Calculated properties

clean (111) surface of iridium, surface Ir atom (bonded to 9 Ir, and to 2 C of the adsorbate; 0.2 Å above the adsorbate-free surface's top heavy atom) beside intact adsorbed acetylacetone (enol), coverage 0.98 per nm² / r2SCAN+rVV10 / smallest bonded Ir–Ir distance: 2.67 Å / maximum bond distance r_max(Ir–Ir): 2.87 Å / d(Ir–C_ads): 2.17 Å